Computed values

1. TaB17N18 in Cm: HSE06+D3 net magnetic moment 0.0 μB/atom
2. ZrVZn4 in P63mc: r²SCAN net magnetic moment 0.5 μB/atom
3. Nb4O5 in I4/m: r²SCAN0 net magnetic moment 0.0 μB/atom
4. KBa7V4O16TeI in Cm: r²SCAN net magnetic moment 0.0 μB/atom
5. PdSiTe in P213: r²SCAN net magnetic moment 0.0 μB/atom
6. H2SiCO in Pnma: r²SCAN+rVV10 net magnetic moment 0.0 μB/atom
7. Ta5B2C4 in Immm: r²SCAN net magnetic moment 0.0 μB/atom
8. Li4CaGd2Al2N6 in C2/m: r²SCAN (remark: the magnetic order is undecided) net magnetic moment 0.0 μB/atom
9. Mg4As2Se in Fd-3m: r²SCAN net magnetic moment 0.0 μB/atom
10. TlIn7Te8Se4 in P1: r²SCAN net magnetic moment 0.0 μB/atom
11. BaIr2O6 in P-31m: r²SCAN net magnetic moment 0.0 μB/atom
12. BaLaF5 in C2/c: r²SCAN+U net magnetic moment 0.0 μB/atom
13. Ca3LaHf4O12 in Pm: r²SCAN net magnetic moment 0.0 μB/atom
14. Mg16TcSb7N24 in Pm: r²SCANh (remark: the magnetic order is undecided) net magnetic moment 0.0 μB/atom
15. LaPd3O4 in Pm-3n: r²SCAN net magnetic moment 0.0 μB/atom
16. ZrMoO4 in I41/amd: r²SCAN+U net magnetic moment 0.3 μB/atom
17. Ta4Ni20Po3TeSe4 in Amm2: r²SCAN+rVV10 net magnetic moment 0.0 μB/atom
18. AlCrO3 in R32: HSE06 net magnetic moment 0.0 μB/atom
19. RbCaAs in P4/nmm: r²SCAN+rVV10 net magnetic moment 0.0 μB/atom
20. LaYS4 in P21: rev-vdW-DF2 net magnetic moment 0.0 μB/atom
21. Sc3TaC3 in R3m: r²SCAN+rVV10 (remark: the magnetic order is undecided) net magnetic moment 0.1 μB/atom
22. zinc orthoperiodate in P312: r²SCAN net magnetic moment 0.0 μB/atom
23. Ta16Ru7 in I4/mmm: r²SCAN net magnetic moment 0.0 μB/atom
24. NaLiBiSbSe4 in P2/m: r²SCAN+rVV10 net magnetic moment 0.0 μB/atom